Compound	Symmetry	Theory	Result
orthorhombic Ga1 Mn3 V2	Cmmm	r²SCAN	R(450 nm) 50 %; R(550 nm) 50 %; R(633 nm) 50 %; R(650 nm) 50 %
Ba2TeS	R-3m	r2SCAN+rVV10	principal component of the electric field gradient at the sulfur site -0.78 ×10²¹ V/m²; electric field gradient asymmetry η at the sulfur nucleus 0.00; magnitude of the S quadrupole coupling constant 1.31 MHz; S NQR frequency ν_NQR (highest line) 0.655 MHz
La2YAg6	P6/mmm	r²SCAN	elastic shear modulus 17.2 GPa; E 47.3 GPa; Poisson's ratio (μ) 0.37; crystallographic density Dx 7.88 g/cm3; bulk modulus of elasticity 54.3 GPa; elastic anisotropy index Aᵁ 0.65
Cs2NaEuBr6	Fm-3m	HSE	calculated direct band gap 1.62 eV
C13H12HgN8	P-1	r2SCAN+rVV10	dNN(C–H) 1.08 Å; NN N–N separation 1.15 Å; dNN(C–N) 1.28 Å; NN C–C separation 1.38 Å; dNN(Hg–N) 2.16 Å
orthorhombic Au3 La2 Zn5	Ibam	r²SCAN	mean net atomic charge of La from Bader analysis 1.64 e; mean net atomic charge of Au from Bader analysis -1.15 e; mean net atomic charge of Zn from Bader analysis 0.03 e
hexagonal As2 Ba2 Cu1 Ni1	P-6m2	r2SCAN + spin-orbit coupling	orbital moment μL of Ni for spins parallel to the c axis 0.020 Bohr magnetons; Ni orbital moment for magnetization along the a axis 0.014 Bohr magnetons
Sr2Ir4Sn3Bi	P-4m2	r²SCAN	Fermi-level density of states g(EF) in the presence of SOC 0.48 per eV per atom
C15H8ClN2O3Re	C2/m	r2SCAN+rVV10	⟨V_Bader⟩(N) 12.1 Å3; ⟨V_Bader⟩(H) 6.4 Å3; ⟨V_Bader⟩(Re) 13.7 Å3; ⟨V_Bader⟩(C) 10.2 Å3; ⟨V_Bader⟩(O) 18.7 Å3; ⟨V_Bader⟩(Cl) 35.7 Å3
monoclinic C3 S6 Sc1 Ta6	C2/m	r²SCAN	incompressibility 126 GPa
orthorhombic Au1 Ba2 Si3	Fmmm	r²SCAN	⟨V_Bader⟩(Ba) 27.4 Å3; ⟨V_Bader⟩(Au) 29.8 Å3; ⟨V_Bader⟩(Si) 24.3 Å3
La4Cd3In	R-3m	r²SCAN	mean atomic volume 31 Å³/atom
rhombohedral Hf4 P5 Sc1	R-3m	r²SCAN	ρ × λ (worst axis) 21.1 ×10⁻¹⁶ Ω m²
Y2RuAu	Fm-3m	r²SCAN	⟨V_Bader⟩(Y) 14.9 Å3; ⟨V_Bader⟩(Ru) 27.4 Å3; ⟨V_Bader⟩(Au) 27.6 Å3
orthorhombic Ac1 S4 Y2	Cmcm	r²SCAN	σ_abs/V for a small spherical nanoparticle in water at λ = 400–700 nm 3.6 μm²/μm³; σ_abs/V for a small spherical nanoparticle in water at λ = 700–1350 nm 18 μm²/μm³
monoclinic F2 K2 O2	P2_1/c	r²SCAN	electron effective mass m* 9.10 m_e
monoclinic Sb1 Sc4 Te4	C2/m	r2SCAN+rVV10	elastic constant C11 86.5 GPa; elastic constant C12 36.1 GPa; elastic constant C13 26.2 GPa; elastic constant C22 101 GPa; elastic constant C23 20.6 GPa; elastic constant C33 111 GPa
monoclinic F10 Sb2 Sr1	Cc	HSE	calculated bandgap energy 4.9 eV
orthorhombic Al1 O6 Sc3	Cmc2_1	HSE	calculated bandgap energy 6.0 eV
monoclinic Ca1 Rb2 Se4 Zr1	P2/m	r2SCAN+rVV10	splitting of the top two valence bands 0.14 eV
tetragonal Ag1 In5 Ti4	P4/mmm	r²SCAN	calculated bandgap energy 0.0 eV
monoclinic Li3 Mn1 S6 Sc2	C2/m	HSE	calculated direct band gap 0.55 eV
tetragonal In2 Mg1 Y3	P4/mmm	r²SCAN	incompressibility 57 GPa
trigonal Br6 Mg1 Np1 Tl1	P-31c	r2SCAN+U	principal component of the electric field gradient at the thallium site -1.85 ×10²¹ V/m²; electric field gradient asymmetry η at the thallium nucleus 0.50; principal component of the electric field gradient at the magnesium site -0.108 ×10²¹ V/m²; electric field gradient asymmetry η at the magnesium nucleus 0.03; magnitude of the Mg quadrupole coupling constant 0.521 MHz; Mg NQR frequency ν_NQR (highest line) 0.156 MHz